DFT results

r²SCAN+rVV10 predicts that Rb2K2ZnBi2 in R-3m, no. 166 has an energy above hull of 11 meV/atom, a cohesive energy of 1.93 eV/atom, a density of 3.80 g/cm³ and a formation energy with spin-orbit coupling of -0.451 eV/atom. DFT (r2SCAN) gives La2IrGe3 in Fmmm, no. 69 a formation energy of -0.94 eV per atom. DFT (r2SCAN) gives Ba2ZrTcO6 in Fm-3m, no. 225 a Curie Weiss temperature of -401 K. r²SCAN+rVV10 predicts that MgTi3S6 in P-3m1, no. 164 has an absorption of a small sphere in water (400 to 700 nm) of 8.2 μm²/μm³ and an absorption of a small sphere in water (700 to 1350 nm) of 5.4 μm²/μm³.